compound; space group; functional; remark; N(E) within ~0.2 eV of EF [states/eV per atom]
Mo-Zn-Cd compound MoZn4Cd2; I4/mmm; optB86b-vdW; doubtful: the average over energy may be far from the value at the Fermi level itself, and can even change the other way; 0.732